a single Ru adatom on Co(0001) with a quarter monolayer of N by RPBE (remark: not checked against measurements; the added element's arrangement is assumed) => lowest-barrier direction's hop activation energy 0.638 eV
lone molybdenum atom on copper (100) carrying 25% of a monolayer of carbon by r2SCAN+rVV10 (remark: not checked against measurements; the adatom is metastable, as it's lower once it enters or rearranges the surface; it may sink or react before it hops; the added element's arrangement is assumed) => lowest-barrier direction's hop activation energy 0.345 eV